DFT results

Hf2TaReS4Se4 in C2/m | r2SCAN+D3(BJ) | average of the 6 shortest interatomic distances from the Re site: 2.477 Å
Re₂MoS₅Se in No. 8 | r2SCAN+D3(BJ) | average of the 6 shortest interatomic distances from the Re site: 2.397 Å